DFT results

the study of doping limits (r2SCAN+rVV10, against HSE06's band edges) predicts that SiSe2 (P2/c) has a p-type doping limit above the valence-band top of -0.85 eV, a n-type doping limit below the conduction-band bottom of -0.57 eV and a higher doping limit of -0.57 eV.
r2SCAN meta-GGA predicts that Ag2MoO4 (Fd-3m) has a shear modulus of 11 GPa and a Young's modulus of 32 GPa.
r2SCAN meta-GGA gives CaFe2Al8Si2 (Cmcm) a bulk modulus of 116 GPa.
r2SCAN+rVV10 gives KTaN2 (P4/nmm) a formation energy of -1.0 eV per atom.
r2SCAN meta-GGA gives KSr2YPtZn3 (P3m1) a density of 4.34 g/cm³, an energy above competing phases of 33 meV/atom, a cohesive energy of 2.80 eV/atom and a states at Fermi level of 0.70 per eV per atom.
r2SCAN meta-GGA gives Ca4Ir7As6 (Im-3m) a bulk modulus of 145 GPa.
r2SCAN meta-GGA predicts that TcN2 (Pa-3) (remark: the magnetic order is undecided) has a net magnetic moment of 0.9 μB per atom.
HSE06 hybrid DFT gives TlErZnS3 (Cmcm) (remark: 4f levels left out) a computed least direct gap of 3.21 eV and a computed band gap with spin-orbit coupling of 2.89 eV.